DFT results

* ZrSi2-type HfGe2: GGA-PBEsol formation energy per atom -0.56 eV/atom
* C3 Hf2 Zr1 in I4/mmm, No. 139: BEEF-vdW formation energy per atom -0.98 eV/atom
* Al2 In3 Sb1 Se6 in C2/m, No. 12: r²SCAN formation energy per atom -0.55 eV/atom
* Cd3 Mg1 S2 Te2 in R3m, No. 160: BEEF-vdW formation energy per atom -0.67 eV/atom
* Au4 Cd1 Ni1 in P4/mmm, No. 123: r²SCAN formation energy per atom -0.03 eV/atom
* B1 Cu2 Se4 Tl1 in I-4, No. 82: rVV10 formation energy per atom -0.10 eV/atom
* Rh1 Sr1 Zn1 in P4/nmm, No. 129: r2SCAN+rVV10 formation energy per atom -0.32 eV/atom
* Mo2Nb2CN3 in Pmm2: HSE06 (remark: doubtful: it includes the strain energy of another functional's geometry) formation energy per atom -0.80 eV/atom
* Co2 Nb1 Ta3 in Fmm2, No. 42: LDA formation energy per atom -0.27 eV/atom
* Ga1 Sn2 Zr1 in I4/mmm, No. 139: LDA formation energy per atom -0.31 eV/atom
* Ag1 Au2 In2 Sn1 in P-4m2, No. 115: PET-OMAD-S (machine-learned potential) formation energy per atom -0.14 eV/atom
* Mg1 S5 Zn4 in I-4, No. 82: PET-OMAD-S (machine-learned potential) formation energy per atom -0.94 eV/atom
* As4 Be1 Ge2 Hg1 in I-42m, No. 121: GGA-PBEsol formation energy per atom -0.03 eV/atom
* Hf1 O4 V2 in Imma, No. 74: GGA-PBEsol formation energy per atom -2.49 eV/atom
* Al3 P2 Sb1 in P-4m2, No. 115: r2SCAN+D4 formation energy per atom -0.51 eV/atom
* As4 Nb1 Ta1 in Cm, No. 8: MACE-MPA-0 (machine-learned potential) formation energy per atom -0.51 eV/atom
* Si2Te3S in C2: r²SCAN formation energy per atom -0.23 eV/atom
* B4 Bi1 P1 Sb2 in R3m, No. 160: rSCAN formation energy per atom 0.39 eV/atom
* Ga1 Mn1 Si1 in I4/mmm, No. 139: HSE06 formation energy per atom 0.28 eV/atom
* La1 S2 Sc1 in P4/mmm, No. 123: r2SCAN+rVV10 formation energy per atom -2.18 eV/atom
* Ga1 Ti1 W6 in Amm2, No. 38: PET-OMat-S (machine-learned potential) formation energy per atom 0.02 eV/atom
* KNaAsH in P3m1: vdW-DF2 formation energy per atom -0.42 eV/atom
* S5 V2 in C2/c, No. 15: PET-OMat-S (machine-learned potential) formation energy per atom -0.56 eV/atom
* Ag1 In1 O4 Zn2 in I-42m, No. 121: LDA formation energy per atom -1.47 eV/atom
* Ba2 Ca1 O8 Ta2 in R-3m, No. 166: HSE06 (remark: doubtful: it includes the strain energy of another functional's geometry) formation energy per atom -2.99 eV/atom
* Hg2 Pb1 Te4 Zn1 in P3m1, No. 156: HSE06 formation energy per atom -0.33 eV/atom
* Hf2SnPtS8 in P3m1: optB88-vdW (remark: doubtful: it includes the strain energy of another functional's geometry) formation energy per atom -1.15 eV/atom
* Ir1 K1 S2 in R3m, No. 160: r²SCAN formation energy per atom -0.87 eV/atom
* Ni1 Pd5 in P4/mmm, No. 123: PET-OMat-S (machine-learned potential) formation energy per atom 0.00 eV/atom
* Au2MnGeS4 in I-4: r2SCAN+rVV10 formation energy per atom -0.39 eV/atom
* Ag2 Al3 Ta1 in P4mm, No. 99: HSE06 formation energy per atom -0.01 eV/atom
* Ag3 Sn4 in R-3m, No. 166: SevenNet-l3i5 (machine-learned potential) formation energy per atom 0.02 eV/atom